Computed values

Formula; System; Method; Remark; Frozen-atom removal energy (to take neutral Si(CH3) far away with every atom frozen) [eV]
Si(111), with one CH3 on each top Si atom; recoil ejection of Si(CH3) from the surface, kick along the outward normal to the group Si(CH3) as a whole, which has 3 Si-Si bonds to the surface and whose Si lies 2.30 Å below the highest atom, 1.15 nm² cell at 0 K; r2SCAN+rVV10 on r2SCAN geometries; the same calculation in r2SCAN missed its lab check on differences between elements' cohesive energies; 6.95